Simulation summary

Q: What does PET-OMat-S (machine-learned potential) give for TiPtNi2 (space group No. 123)?
A: The formation enthalpy is -0.65 eV per atom.

Task: estimate the r²SCAN result for SrSbAsO6 (space group No. 149) (remark: without LO-TO splitting).
Answer: highest Γ-point phonon frequency 708 cm^-1